Relaxed structures from a DFT study of N on O's site near the interface of Al2O3 on Al0.25Ga0.75N(0001)

They can include metastable forms and reference structures, such as a clean host or a free molecule. Learned potentials proposed many of the starting structures, and made any amorphous part.

A periodic cell (Al142Ga112H8N151O157, net moment 1 μB), relaxed in HSE06:
570
Lattice="11.037 11.47 0 -11.92 11.47 0 -0.3357 -0.4538 23.5157" pbc="T T T"
N -8.432 12.357 0.019
N 3.045 12.357 0.018
N -6.347 14.651 0.047
N 5.131 14.65 0.048
N 2.527 4 0.122
N -0.533 4.796 0.119
N -3.641 5.496 0.073
N 0.798 10.091 0.065
N 2.084 15.47 0.123
N -0.973 16.265 0.119
N -4.081 16.967 0.073
N 0.357 21.563 0.068
N 0.353 1.684 0.207
N 4.708 6.292 0.21
N -4.563 8.595 0.19
N 6.917 8.595 0.19
N -0.088 13.153 0.205
N -3.2 13.869 0.158
N 8.278 13.869 0.159
N 4.264 17.761 0.209
N 1.731 7.082 0.285
N -1.443 7.846 0.329
N -7.536 9.33 0.257
N 3.943 9.33 0.257
N -2.368 10.923 0.329
N 9.111 10.923 0.333
N -5.389 11.634 0.323
N 6.089 11.634 0.324
N 1.289 18.553 0.286
N -1.883 19.315 0.33
Al -6.751 12.93 0.73
Al 4.727 12.93 0.731
Ga -9.741 13.65 0.726
Ga 1.737 13.65 0.727
Ga -4.576 15.19 0.69
Ga 6.902 15.19 0.691
Ga -1.007 3.007 0.755
Ga 1.217 5.255 0.806
Ga -1.912 6.001 0.81
Ga -4.945 6.765 0.783
Ga -8.916 10.625 0.762
Ga 2.562 10.625 0.761
Ga -0.526 11.34 0.809
Ga -1.447 14.477 0.754
Ga -7.603 15.935 0.77
Ga 3.874 15.935 0.77
Ga 0.776 16.725 0.808
Ga -2.353 17.471 0.811
Ga -5.385 18.236 0.783
Ga -0.968 22.811 0.812
Al 3.482 7.575 0.85
Ga 0.351 8.353 0.854
Ga -2.817 9.095 0.9
Ga 8.662 9.095 0.902
Al -5.819 9.837 0.865
Al 5.66 9.837 0.865
Al -3.642 12.189 0.883
Al 7.837 12.189 0.886
Al 3.04 19.045 0.851
Ga -0.091 19.824 0.856
N -0.971 2.97 2.709
N 4.308 4.49 2.729
N -4.964 6.798 2.739
N 6.516 6.799 2.739
N 3.391 7.561 2.737
N -8.935 10.668 2.724
N 2.544 10.669 2.722
N -6.757 12.863 2.675
N 4.722 12.864 2.676
N -9.774 13.638 2.702
N 1.705 13.639 2.703
N -1.411 14.44 2.707
N -4.529 15.196 2.69
N 6.949 15.196 2.691
N 3.866 15.96 2.73
N 2.949 19.03 2.738
N 1.232 5.302 2.759
N -1.875 6.013 2.765
N 0.386 8.307 2.795
N -2.762 9.09 2.817
N 8.717 9.09 2.818
N -5.827 9.89 2.751
N 5.653 9.891 2.751
N -0.537 11.371 2.752
N 10.941 11.37 2.755
N -3.686 12.152 2.762
N 7.793 12.152 2.764
N 0.791 16.772 2.761
N -2.315 17.484 2.766
N -0.056 19.777 2.797
Ga 2.541 3.975 3.343
Ga -7.618 9.366 3.349
Ga 3.861 9.367 3.348
Al -5.425 11.652 3.338
Al 6.054 11.653 3.341
Al -8.485 12.4 3.337
Al 2.994 12.401 3.338
Ga -6.289 14.663 3.318
Ga 5.189 14.663 3.321
Ga 2.101 15.445 3.346
Ga 0.358 1.697 3.356
Ga -0.537 4.747 3.381
Ga -3.655 5.502 3.358
Ga 4.746 6.283 3.352
Al 1.674 7.044 3.374
Ga -1.418 7.806 3.382
Ga -4.533 8.578 3.406
Ga 6.946 8.578 3.407
Ga 0.802 10.116 3.397
Ga -2.322 10.889 3.392
Ga 9.156 10.889 3.396
Ga -0.083 13.167 3.354
Ga -3.192 13.945 3.352
Ga 8.286 13.945 3.355
Ga -0.977 16.216 3.381
Ga -4.096 16.972 3.358
Ga 4.304 17.753 3.354
Al 1.233 18.514 3.377
Ga -1.859 19.276 3.384
Ga 0.361 21.586 3.4
N -5.405 11.646 5.24
N 6.075 11.646 5.243
N 0.306 1.719 5.314
N -2.702 2.474 5.315
N 2.537 3.973 5.295
N -0.558 4.704 5.341
N -3.674 5.541 5.313
N -6.69 6.312 5.312
N 4.789 6.312 5.31
N 1.658 7.033 5.272
N -1.45 7.836 5.333
N -7.645 9.385 5.301
N 3.835 9.387 5.299
N -10.659 10.125 5.346
N 0.82 10.126 5.343
N -2.311 10.837 5.345
N 9.167 10.836 5.349
N -8.522 12.365 5.255
N 2.958 12.366 5.256
N -0.134 13.19 5.313
N -3.141 13.943 5.311
N -6.281 14.68 5.276
N 5.198 14.682 5.281
N 2.097 15.444 5.299
N -0.997 16.174 5.34
N -4.114 17.012 5.313
N 1.217 18.504 5.277
N -1.891 19.307 5.336
N -4.496 8.56 5.357
N 6.983 8.56 5.358
Ga 2.091 2.19 5.943
Al -0.98 2.956 5.946
Ga -4.069 3.731 5.917
Ga 4.313 4.502 5.884
Ga 1.217 5.251 5.947
Ga -1.88 6.024 5.92
Al -4.954 6.803 5.909
Al 6.525 6.804 5.91
Ga -8.055 7.58 5.915
Ga 3.422 7.581 5.91
Ga 0.341 8.325 5.933
Al -2.75 9.083 5.929
Al 8.728 9.083 5.934
Ga -5.852 9.866 5.912
Ga 5.627 9.866 5.915
Al -8.933 10.63 5.924
Al 2.546 10.63 5.923
Ga -3.64 12.148 5.922
Ga 7.839 12.148 5.926
Ga -6.75 12.897 5.898
Ga 4.729 12.897 5.901
Ga 1.65 13.66 5.945
Al -1.421 14.426 5.945
Ga -4.511 15.199 5.911
Ga 3.873 15.974 5.891
Ga -2.319 17.494 5.918
Ga -0.1 19.796 5.938
Ga -0.095 -0.083 5.963
Ga -0.536 11.387 5.96
Ga 0.776 16.721 5.95
N 4.263 4.489 7.823
N -4.95 6.804 7.798
N 6.528 6.804 7.799
N -2.73 9.096 7.825
N 8.746 9.095 7.834
N -8.916 10.605 7.826
N 2.562 10.606 7.824
N -6.765 12.912 7.85
N 3.825 15.963 7.833
N -0.061 -0.053 7.922
N 2.053 2.225 7.922
N -0.984 2.903 7.858
N -4.045 3.698 7.871
N 1.247 5.223 7.923
N -1.865 6.01 7.862
N -8.05 7.62 7.869
N 3.425 7.623 7.861
N 0.342 8.314 7.882
N -5.898 9.874 7.861
N 5.583 9.873 7.864
N -0.504 11.418 7.919
N -3.64 12.172 7.881
N 7.84 12.173 7.885
N 4.715 12.913 7.853
N 1.613 13.696 7.923
N -1.425 14.373 7.857
N -4.487 15.162 7.862
N 0.806 16.694 7.927
N -2.302 17.48 7.858
N -0.098 19.784 7.888
Ga -6.725 6.295 8.414
Ga 4.745 6.293 8.399
Ga -4.521 8.615 8.435
Ga 6.955 8.615 8.445
Ga -6.298 14.703 8.433
Ga 5.182 14.702 8.44
Al 0.326 1.688 8.541
Al -2.733 2.447 8.46
Al 2.567 3.967 8.475
Ga -0.574 4.717 8.502
Ga -3.641 5.52 8.466
Ga 1.673 7.052 8.501
Ga -1.425 7.791 8.502
Al -7.626 9.376 8.468
Al 3.852 9.376 8.466
Ga -10.673 10.093 8.538
Ga 0.804 10.092 8.532
Ga -2.288 10.883 8.496
Ga 9.191 10.884 8.503
Ga -5.424 11.66 8.498
Ga 6.057 11.659 8.503
Ga -8.529 12.39 8.508
Ga 2.951 12.39 8.509
Al -0.115 13.157 8.541
Al -3.174 13.914 8.455
Al 2.127 15.438 8.479
Ga -1.016 16.186 8.504
Ga -4.078 16.984 8.452
Ga 1.234 18.521 8.507
Ga -1.867 19.26 8.507
N -2.703 2.47 10.344
N -6.713 6.275 10.334
N 4.745 6.268 10.312
N -3.144 13.932 10.339
N 2.646 3.976 10.388
N -3.67 5.534 10.416
N -1.421 7.758 10.449
N -4.544 8.694 10.369
N 6.934 8.707 10.392
N -7.627 9.412 10.366
N 3.848 9.412 10.361
N -2.269 10.879 10.443
N 9.216 10.884 10.449
N -6.321 14.739 10.37
N 5.159 14.737 10.378
N 2.207 15.448 10.391
N -4.102 16.987 10.392
N 0.302 1.683 10.494
N -0.605 4.699 10.475
N 1.686 7.027 10.471
N -10.629 10.042 10.505
N 0.843 10.042 10.497
N -5.464 11.674 10.461
N 6.02 11.676 10.463
N -8.556 12.361 10.479
N 2.925 12.36 10.479
N -0.141 13.149 10.495
N -1.048 16.167 10.475
N 1.249 18.497 10.481
N -1.862 19.226 10.455
Ga -4.076 3.713 10.917
Ga 1.231 5.201 10.888
Ga 6.491 6.824 10.928
Ga -4.516 15.177 10.906
Ga 0.788 16.668 10.889
Al -1.022 2.934 11.041
Al 4.375 4.559 10.98
Ga -4.978 6.863 10.955
Ga -7.986 7.594 10.97
Ga 3.488 7.595 10.965
Ga -2.735 9.103 10.996
Ga 8.75 9.107 11.006
Al -5.886 9.904 10.982
Al 5.578 9.915 11.002
Ga -6.8 12.984 11.022
Ga 4.681 12.979 11.027
Al -1.465 14.401 11.041
Al 3.939 16.028 10.986
Ga 2.081 2.229 11.064
Ga 0.336 8.253 11.139
Al -8.926 10.601 11.112
Al 2.546 10.597 11.106
Ga -3.642 12.154 11.053
Ga 7.839 12.157 11.058
Ga 1.641 13.697 11.065
Ga -0.105 19.723 11.146
Ga -1.942 6.01 11.168
Ga -11.977 11.29 11.183
Ga -0.507 11.282 11.178
Ga -2.392 17.478 11.174
H -3.609 12.183 12.593
H 7.879 12.189 12.598
O 1.163 4.995 12.721
O -4.877 7.339 12.721
N 6.595 7.418 12.672
O -6.137 9.898 12.724
O 5.277 9.967 12.736
O -4.584 14.846 12.744
O -7.182 16.249 12.747
O 0.712 16.464 12.719
O -7.598 7.474 12.772
O 3.805 7.506 12.778
O -2.414 8.953 12.819
O -7.181 13.506 12.84
O 6.896 14.834 12.752
O 4.292 16.221 12.753
O -2.803 20.462 12.827
O -1.069 2.984 12.868
O -8.872 10.796 12.909
O 2.552 10.791 12.897
O 4.302 13.476 12.853
O -1.516 14.449 12.869
O 1.879 2.43 12.99
O -2.472 6.111 13.006
O 0.233 7.872 13.042
O -0.263 10.723 12.988
O 1.438 13.902 12.991
O -2.894 17.59 13.015
O -0.658 22.223 12.994
O -0.19 19.356 13.055
Al -3.322 7.641 13.553
Al 5.255 14.844 13.63
Al -6.227 14.863 13.623
Al -3.702 19.158 13.583
Al -2.715 2.854 13.75
Al 0.516 3.567 13.667
Al -6.151 8.285 13.691
Al 5.27 8.359 13.697
Al -3.167 14.325 13.749
Al 0.069 15.037 13.667
Al 3.989 6.065 13.783
Al 0.847 6.378 13.784
Al -7.298 10.727 13.826
Al 3.555 17.504 13.796
Al 0.398 17.844 13.786
Al -0.911 9.182 13.943
Al 4.114 10.801 13.864
Al -1.305 20.699 13.948
Al -8.588 13.638 13.981
Al 2.886 13.629 13.983
Al 1.128 11.133 14.171
Al -10.322 11.177 14.197
O -0.358 5.368 14.6
O -3.221 12.751 14.619
O 8.267 12.758 14.628
O -0.8 16.826 14.603
O 1.972 17.636 14.649
O 2.417 6.167 14.661
O -4.508 8.557 14.75
Al -2.139 5.71 14.793
O 6.983 8.612 14.78
O -6.372 11.873 14.808
O 5.136 11.878 14.844
O -7.758 15 14.845
O 3.716 14.988 14.85
Al -2.583 17.177 14.798
O -6.37 6.774 14.912
O 5.131 6.816 14.867
O -7.224 9.303 14.864
O 4.211 9.344 14.877
O -1.881 7.606 14.986
O 2.709 12.121 14.964
O -8.817 12.171 14.998
O -2.896 15.431 15.05
O -2.322 19.072 14.997
O 0.451 0.81 15.079
O -2.444 3.961 15.051
O 0.742 9.636 15.118
O -1.998 10.196 15.112
O 9.503 10.204 15.129
O 0.02 12.261 15.069
O -5.217 14.384 15.076
O 6.264 14.387 15.089
O 0.319 21.134 15.126
Al -1.74 11.917 15.25
Al 9.738 11.927 15.273
O 0.843 3.36 15.402
Al -4.868 12.555 15.427
O 0.404 14.818 15.399
O -3.95 5.855 15.53
Al 6.63 12.565 15.454
O -4.398 17.332 15.538
Al -3.466 9.54 15.832
Al 8.03 9.564 15.864
Al -4.964 7.238 16.006
Al 6.526 7.271 15.991
Al -3.966 4.145 16.184
Al -4.416 15.614 16.182
Al -0.117 4.746 16.33
Al -0.555 16.211 16.331
Al 2.356 6.347 16.429
O -4.206 11.007 16.397
O 7.31 11.038 16.434
Al -7.4 12.225 16.35
Al 4.109 12.227 16.371
Al 1.922 17.816 16.42
Al 0.558 1.939 16.565
Al -7.444 9.028 16.554
Al 4.025 9.04 16.566
Al 0.113 13.399 16.558
Al -7.564 15.328 16.589
Al 3.92 15.326 16.591
O -8.961 8.1 16.726
O 2.515 8.1 16.735
O -1.159 1.293 16.794
O -1.73 5.696 16.82
Al 0.986 9.105 16.77
O -1.602 12.758 16.77
O -2.168 17.161 16.82
Al 0.554 20.583 16.774
O 0.742 6.143 16.881
Al -1.834 7.475 16.91
O 0.309 17.606 16.875
Al -2.27 18.942 16.916
O -3.491 8.176 16.977
O -5.761 12.803 17.026
O -3.919 19.656 16.995
O 5.733 12.82 17.057
O -8.096 13.734 17.137
O 3.382 13.729 17.134
O -6.167 7.943 17.221
O 5.308 7.946 17.21
O -5.986 15.88 17.231
O 5.496 15.888 17.234
O 3.275 5.114 17.29
O -0.675 8.778 17.303
O -7.523 10.66 17.294
O 3.967 10.668 17.313
O 2.834 16.58 17.289
O -1.104 20.245 17.304
O -0.197 3.42 17.56
O -0.643 14.881 17.554
O -2.978 3.709 17.67
O -3.425 15.174 17.665
Al -4.752 11.751 17.921
Al -2.305 13.854 17.947
Al -1.856 2.394 17.966
Al 6.74 11.771 17.953
O -10.401 12.803 18.005
O 1.073 12.798 18
O -9.91 9.806 18.363
O 1.563 9.805 18.358
Al -2.397 5.25 18.563
O -3.428 12.569 18.638
Al -2.838 16.713 18.56
O 8.058 12.591 18.675
Al -8.655 13.706 18.814
Al 2.821 13.704 18.813
O -1.754 7.116 18.865
Al -6.414 7.585 18.944
Al 5.068 7.586 18.936
O -2.191 18.582 18.864
Al -1.199 9.212 18.978
Al -1.634 20.686 18.976
O -5.576 10.706 19.084
O 5.911 10.712 19.099
Al -10.393 11.388 19.105
Al 1.08 11.384 19.102
Al -6.03 16.017 19.051
Al 5.446 16.018 19.055
O 2.109 3.596 19.22
Al 2.93 5.223 19.249
O -2.796 10.018 19.222
O 8.69 10.024 19.225
Al -7.395 10.569 19.212
Al 4.091 10.574 19.224
O -0.634 10.926 19.185
O 1.662 15.062 19.216
Al 2.484 16.69 19.246
O -1.069 22.399 19.186
Al 0.283 3.373 19.343
O 4.651 5.924 19.3
O -7.74 8.732 19.262
O 3.743 8.735 19.259
Al -0.167 14.834 19.338
O 4.205 17.392 19.304
O 1.686 6.565 19.362
O 1.243 18.034 19.361
O -0.909 2.068 19.492
O -0.837 4.846 19.502
Al 1.944 8.37 19.525
O -8.52 11.995 19.472
O 2.955 11.996 19.476
O -1.368 13.533 19.479
O -7.135 14.668 19.533
O 4.341 14.667 19.532
O -1.277 16.312 19.5
Al 1.5 19.838 19.529
O -3.952 5.12 19.579
Al -2.077 11.863 19.566
Al 9.415 11.87 19.578
O -4.392 16.587 19.577
Al -0.185 6.576 19.696
Al -4.373 9.606 19.729
Al 7.114 9.604 19.729
Al -0.627 18.044 19.696
O -4.993 8.018 19.812
O 6.487 8.018 19.809
O 0.117 8.43 19.956
O -0.325 19.9 19.958
O -10.336 11.123 21.022
O 1.14 11.122 21.019
O 0.546 3.539 21.223
O 3.045 5.04 21.177
O -7.499 10.528 21.191
O 3.98 10.529 21.194
O -5.212 13.475 21.227
O 6.265 13.474 21.229
O 0.1 14.997 21.221
O 2.599 16.507 21.176
O -9.435 8.588 21.348
O 2.045 8.589 21.344
O -2.639 11.998 21.291
O 8.848 11.999 21.301
O -8.519 13.672 21.43
O 2.959 13.672 21.432
Al -6.701 14.328 21.419
Al 4.776 14.327 21.422
O 5.343 16.15 21.426
O -6.133 16.151 21.428
O -2.551 3.767 21.481
Al -3.897 5.044 21.518
O -0.672 6.29 21.46
O -4.251 9.674 21.5
O 7.234 9.672 21.5
O -2.992 15.236 21.481
Al -4.337 16.514 21.517
O -1.113 17.756 21.459
O -3.471 6.842 21.61
O -6.664 7.557 21.603
O 4.817 7.558 21.603
O -1.462 9.196 21.625
Al 0.471 9.517 21.63
Al -8.739 11.844 21.552
Al 2.736 11.845 21.55
O -3.91 18.312 21.609
O -1.9 20.666 21.63
Al 0.03 20.989 21.633
Al -0.893 4.467 21.716
Al -1.334 15.934 21.716
Al 2.238 3.557 21.754
Al -4.863 7.992 21.759
Al 6.617 7.992 21.759
Al -3.597 13.509 21.778
Al 7.882 13.509 21.779
Al 1.793 15.025 21.753
Al 4.464 5.813 21.859
Al -7.814 8.922 21.906
Al 3.665 8.922 21.906
Al 4.019 17.282 21.857
Al -1.86 7.459 22.018
Al -2.738 10.394 22.025
Al 8.744 10.394 22.029
Al -2.299 18.929 22.018
H 0.009 1.207 22.703
H -0.43 12.677 22.702
H 1.365 6.652 22.782
H -5.697 11.159 22.815
H 5.783 11.161 22.816
H 0.923 18.123 22.783
